Computed values

ωB97M-V//r2SCAN+rVV10 run on AlMe2(OiPr) adsorbed on bare monoclinic HfO2(001), coverage 0.95 per nm², intact (remark: not checked against measurements; counts from the monomer, though the vapour can be largely dimers; the surface is metastable, as it has a lower form; at best metastable, as a reacted form is lower in r2SCAN+rVV10; a bond of the surface opens) finished: adsorption energy E_ads (negative = exothermic) = -4.27 eV
RPBE//rev-vdW-DF2 run on MoO₂Cl₂ on Mo(110) with 10.7 preadsorbed CO per nm², surface cell area 1.12 nm² (remark: the same calculation in rev-vdW-DF2 missed its lab check on clean surfaces; it may split as it lands) finished: E_ads (negative if bound) = 1.99 eV, ΔΔE_ads vs. clean surface (positive = weaker binding) = 4.87 eV
r2SCAN+rVV10//rev-vdW-DF2 run on Ru(CH3)Cp(CO)2 adsorbed on Ru(0001) precovered with 1.9 (Cp) per nm², surface cell area 1.59 nm² (remark: the same calculation in rev-vdW-DF2 missed its lab check on clean surfaces) finished: E_ads (negative if bound) = -3.37 eV